1. a (001) superlattice of rutile TiO2 and SnO2, 7 and 1 cation planes in turn, stress-free: r2SCAN+rVV10 (remark: not checked against measurements) ΔE relative to 0.875 TiO2 (rutile) + 0.125 SnO2 (rutile) 35.0 meV per formula unit